Computed values

According to DFT-HSE06, tetragonal Sn$_2$GeO$_6$ (space group P4$_2$/mnm, No. 136) has a calculated band gap E$_g$ of 2.9 eV.